Calculated properties

Crystal, Symmetry, System, Method, Remark, Result, experimental value
Ag6ZnAl, P4/mmm, with the lattice vectors of Ag6ZnIn, GGA-PBE, -, mean distance to the nearest neighbour 2.937 Å; mean distance from the Al site to its 12 nearest neighbours 2.940 Å, -
HfTaTi2Si4, Pmmm, -, GGA-PBEsol, -, density of states within about 0.2 eV of the Fermi level 0.561 states/eV per atom, -
PbMgS2, P3m1, -, MACE-MPA-0 (machine-learned potential), -, lowest optical phonon at the zone centre (negative if imaginary) 38.64 cm⁻¹, -
Zr3Si3N8, R3, -3% equibiaxial strain in (0001), GGA-PBEsol, -, mean electron mass 1.27 m_e, -
SnCdO2, Cm, -, rev-vdW-DF2, -, volume 15.6 Å³/atom, -
W2Ti2SeSTe6, Pm, +0.75% equibiaxial strain in (001), rev-vdW-DF2, -, volume 25.1 Å³/atom, -
Mn3AlC, Pm-3m, under an applied pressure of 10 GPa, GGA-PBE, -, net moment 0.76 μB/atom, Mn3AlC (Pm-3m) at ambient pressure: saturation moment per atom = 0.756 μB
YInFe2O6, R32, -, GGA-PBEsol, -, net moment 0.55 μB/atom, -
TiRuO4, P-421m, -1% equibiaxial strain in (100), r²SCAN, -, lattice constant c 5.854 Å; density 5.662 g/cm³; mean distance to the nearest neighbour 1.931 Å; shortest distance from Ru to its first shell of neighbours 1.930 Å; longest distance from Ru to its first shell of neighbours 2.010 Å; strain normal to the (100) plane 1.360 %, -
LiInSn2O6, Pmm2, -, GGA-PBE, doubtful, hole mass (harmonic mean over directions) 3.449 m_e, -
MnIn2TiO6, P-6m2, -, MACE-MPA-0 (machine-learned potential), -, volume 12.6 Å³/atom, -
Si3GeP4SeO, P1, -, GGA-PBEsol, -, volume 19.7 Å³/atom, -
ScIn3O6, R32, "R32 ordered phase, 50% dissimilar pairs", SevenNet-l3i5+D3(BJ) (machine-learned potential), -, transverse speed of sound in a polycrystal 3.117 km/s; elastic Debye temperature 446.0 K, -
Mn2RuNbO6, R3, -, MACE-MPA-0 (machine-learned potential), not the ground state, elastic constant C44 54.05 GPa; Poisson's ratio (Hill average) 0.362; longitudinal speed of sound in a polycrystal 6.289 km/s; transverse speed of sound in a polycrystal 2.922 km/s; elastic Debye temperature 431.2 K, -
Ti2Co12P7, P-6, -, GGA-PBEsol, -, volume 10.9 Å³/atom, -
GaAl5N6, P31m, -1% equibiaxial strain in (11-20), GGA-PBE, -, lowest optical phonon at the zone centre (negative if imaginary) 202.0 cm⁻¹; mean electronic relative permittivity 4.706; long-wavelength refractive index (mean over directions) 2.169, -
In3AlAs4, Pm, -, r²SCAN, -, lattice constant a 6.954 Å; lattice constant b 4.230 Å; lattice constant c 7.327 Å; density 5.171 g/cm³; mean distance to the nearest neighbour 2.549 Å; β of the conventional cell 90.04 °, -
CsCl-type ruthenium aluminide, -, -0.75% equibiaxial strain in (111), PET-MAD-S 1.6 (machine-learned potential), -, lowest optical phonon at the zone centre (negative if imaginary) 316.8 cm⁻¹, -
PtPd2NiSi4, Pm, +1.5% equibiaxial strain in (001), GGA-PBE, -, longest distance from Ni to its first shell of neighbours 2.530 Å; strain normal to the (001) plane -1.599 %, -
W3GeSi5, Imm2, "(001) plane strained biaxially by +1.6%, remaining dimensions unchanged", WC, doubtful, density of states within about 0.2 eV of the Fermi level 0.107 states/eV per atom, -
CaCoO2, P4/mmm, -, GGA-PBE, -, volume 11.7 Å³/atom, -
Li2TaNbO6, R3, -0.75% equibiaxial strain in (0001), GGA-PBE, -, volume 11.4 Å³/atom, -
Cd2PCl, -, "two-dimensional crystal, uniaxial strain of +2.4% in the sheet plane, transverse to the shortest primitive vector", MS2, doubtful: so small a gap may close between the k-points, calculated band gap 0.07 eV, -
SnGeSSe, Pm, -1% equibiaxial strain in (001), rev-vdW-DF2, -, mean electron mass 0.24 m_e, -
Sr3Nb2HfO9, P-3m1, -, SevenNet-l3i5 (machine-learned potential), -, lowest optical phonon at the zone centre (negative if imaginary) -57.92 cm⁻¹, -
tellurium-I, -, -1% equibiaxial strain in (10-10), HSE06, -, calculated band gap 0.38 eV, unstrained Te (P3121): band gap = 0.34 eV (direct)
MoWO5, I4mm, under an applied pressure of 9 GPa, GGA-PBE, -, volume 16.7 Å³/atom, -
Ta2WCo9, R3m, -, PW91, -, density of states within about 0.4 eV of the Fermi level 0.936 states/eV per atom, -
NbWS3Se, P3m1, +2% [11-20] uniaxial strain, PBE+D3(BJ), -, calculated band gap 0.00 eV, -
TiIrSi2, Pmc21, -, LDA+SOC, "doubtful: the average over energy may be far from the value at the Fermi level itself, and can even change the other way", density of states within about 0.2 eV of the Fermi level 0.621 states/eV per atom, -
LiI, Fm-3m, -, rSCAN, -, calculated band gap 4.96 eV, "band gap = 6.1 eV (rock salt, mostly low-temperature values)"
In2O3, P-4m2, -, GGA-PBEsol, -, energy relative to the Ia-3 structure 355.7 meV/atom, -